First-principles data

[r2SCAN meta-GGA] Lu2ScNiC4 in Immm: D_calc = 8.70 g/cm3, energy relative to competing phases = 57 meV atom⁻¹, cohesion energy = 6.43 eV/atom, electronic DOS g(EF) = 0.25 per eV per atom
[r2SCAN+rVV10] PtP2I2 in P21/c: D_calc = 6.11 g/cm3, energy relative to competing phases = 87 meV atom⁻¹, cohesion energy = 3.62 eV/atom